Calculated properties

* AuS2I (C2/m): DFT-HSE06 calculated direct gap Eg^dir 1.62 eV
* SrB2O3F2 (P2_1): G0W0 with the Bethe-Salpeter equation (from r2SCAN) lowest G₀W₀-BSE excitation energy at Q = 0 10.43 eV, calculated exciton binding energy included in the optical gap 1.01 eV